Formula & Symmetry & System & Functional & Remark & Electron mean free path in the a direction at 295 K, as the ρλ product over the electron-phonon resistivity [nm] & c-axis electron mean free path at 295 K, ρλ/ρ_ph [nm] & Current-weighted average electronic mean free path in the a direction at 295 K [nm] & Current-weighted electron MFP along c at 295 K [nm] \\
\hline
D022 Al3Nb & I4/mmm & D022 structure & RPBE + Boltzmann transport & the same calculation in r2SCAN missed its lab check & 30.5 & 25.4 & 38.6 & 38.5 \\